| crystal | space group | case | functional | remark | result |
|---|---|---|---|---|---|
| ordered Mg0.5Zn0.5O | Pmc21 | rhenium at the magnesium position, chemically ordered alloy | r2SCAN | this charge state isn't settled | Bader charge of the Re atom in charge state +2 2.01 e; Bader charge of the Re atom in charge state +1 1.61 e |
| Al3YN4 | Cm | rhenium at the yttrium position, chemically ordered alloy | r2SCAN | this charge state isn't settled | Bader charge of the Re atom in charge state 0 1.18 e; Bader charge of the Re atom in charge state -2 0.21 e |
| Al8SbAs7 | F-43m | Re on Al's site, an ordered alloy, on the 16e site with 3 As + 1 Sb neighbours at a mean 2.49 Å | r2SCAN | this charge state isn't settled | Bader charge of the Re atom in charge state +1 0.37 e |
| ordered In0.75Al0.25As | P-43m | rhenium at the aluminum position, chemically ordered alloy | r2SCAN+rVV10 | - | Bader charge of the Re atom in charge state +2 0.57 e; Bader charge of the Re atom in charge state +1 0.51 e; Bader charge of the Re atom in charge state 0 0.43 e |